Computed values

When the neutral point defect V_{In} (site 4 of 5) in In₅GaP₃As₃ in Cm (36 atoms per supercell) is calculated with r2SCAN meta-GGA, the mean outward NN displacement Δr around the defect is -0.132 angstrom and the displacement d_max of the most displaced host atom is 0.249 angstrom.
When a neutral Cd-on-S antisite in MgCdS2 in P-4m2 (32-atom cell) is calculated with evGW0@r²SCAN, the theoretical largest gap near EF is 2.398 eV and the theoretical gap between the highest occupied and lowest unoccupied levels is 0.918 eV.
We ran r²SCAN+D4 on CuZn₂Al in I4/mmm and found that its V/N is 13 Å^3/atom.
We ran r²SCAN+rVV10 on the point defect Ir_{Rh} in MgZrRh in Pnma (1/8 substitution) and found that its density of states within about 0.4 eV of the Fermi energy is 0.565 states/eV per atom.
When YPd₅Te in P4/mmm is calculated with OFR2, the density of states within about 0.4 eV of the Fermi energy is 0.371 states/eV per atom.
We ran DFT (PBEsol) on the point defect Ni_{Pt} (12-fold site) in CoPt₂ in P6̄2m (1/18 substitution) and found that its energy of substitution is 0.0 eV.
We ran DFT-LDA on a (100) slab of Bi₃Sb₂Te₂ in C2/m (7.2 Å thick film) and found that its theoretical band gap is 0.0 eV.
When MgCd₄Se₅ in Cm is calculated with HSE12s, the electron effective mass m* is 0.14 m_e.